{"formula": "bare α-Al2O3(0001)", "case": "O atom (bonded to C, and to Al of the surface; one of 2 alike) of intact adsorbed CO2, coverage 0.73 per nm²", "xc": "r2SCAN+rVV10", "O–C bond length [Å]": 1.23, "length of the O-Al bond to the substrate [Å]": 2.01, "Δz above the uppermost heavy atom of the adsorbate-free surface [Å]": 1.8}
{"formula": "(-111)-oriented monoclinic HfO2 after surface hydroxylation (2.3 × 10¹⁴ terminal and 2.3 × 10¹⁴ bridging OH groups/cm²)", "case": "O atom (in C5HF6O2; bonded to C, and to Hf of the surface; one of 2 alike) of reacted hexafluoroacetylacetone (enol) (split into C5HF6O2 (on Hf) and H (on O)), θ = 0.76 nm⁻²", "xc": "r2SCAN+rVV10", "remark": "other products may be lower", "O–C bond length [Å]": 1.24, "length of the O-Hf bond to the substrate [Å]": 2.20, "Δz above the uppermost heavy atom of the adsorbate-free surface [Å]": 0.4}
{"formula": "bare Mo(110)", "case": "O atom (bonded to C, and to Mo of the surface) of intact adsorbed RuCpEt(CO)2, coverage 0.89 per nm²", "xc": "r2SCAN+rVV10", "O–C bond length [Å]": 1.26, "length of the O-Mo bond to the substrate [Å]": 2.18, "Δz above the uppermost heavy atom of the adsorbate-free surface [Å]": 2.2}
{"formula": "Si(100)-(2×1), with one Cl on each dimer atom", "case": "O atom (in CH2O2; bonded to C, and to Si of the surface) of reacted HCOOH (inserted into a surface Si-Si bond), coverage 0.85 per nm²", "xc": "r2SCAN+rVV10", "remark": "other products may be lower", "O–C bond length [Å]": 1.42, "length of the O-Si bond to the substrate [Å]": 1.65, "Δz above the uppermost heavy atom of the adsorbate-free surface [Å]": -1.1}
{"formula": "dried amorphous SiO2, with strained, exposed Si and 1.4 free OH per nm²", "case": "O atom (bonded to C, and to Si of the surface) of intact adsorbed acetone, coverage 0.69 per nm²", "xc": "r2SCAN+rVV10", "remark": "one small patch, and a learned potential made the glass; the surface is metastable, as it has a lower form; at best metastable, as a reacted form is lower", "O–C bond length [Å]": 1.25, "length of the O-Si bond to the substrate [Å]": 1.82, "Δz above the uppermost heavy atom of the adsorbate-free surface [Å]": 0.2}
{"formula": "pristine TiN (100) facet", "case": "O atom (bonded to C, and to Ti of the surface) of intact adsorbed MeCHO, θ = 0.86 nm⁻²", "xc": "r2SCAN+rVV10", "O–C bond length [Å]": 1.43, "length of the O-Ti bond to the substrate [Å]": 1.83, "Δz above the uppermost heavy atom of the adsorbate-free surface [Å]": 1.9}
{"formula": "OH/4H-SiC(0001) (1 OH on every top-layer Si)", "case": "O atom (bonded to C and Hf; accepting an H bond from O; one of 4 alike) of intact adsorbed Hf(OMe)4, θ = 1.02 nm⁻²", "xc": "r2SCAN+rVV10", "remark": "an idealized termination", "O–C bond length [Å]": 1.42, "O–Hf bond length [Å]": 2.04, "r(H···A) as hydrogen-bond acceptor from O–H [Å]": 1.56, "Δz above the uppermost heavy atom of the adsorbate-free surface [Å]": 1.9}
{"formula": "amorphous Si3N4 (NH2: 4.3 nm⁻², NH: 4.3 nm⁻²)", "case": "O atom (in C9H10O2Ru; bonded to C, and to Si of the surface) of reacted RuCpEt(CO)2 (inserted into a surface Si-N bond), θ = 0.86 nm⁻²", "xc": "r2SCAN+rVV10", "remark": "one small patch, and a learned potential made the glass; the surface is metastable, as it has a lower form; other products may be lower", "O–C bond length [Å]": 1.33, "length of the O-Si bond to the substrate [Å]": 1.69, "Δz above the uppermost heavy atom of the adsorbate-free surface [Å]": -0.7}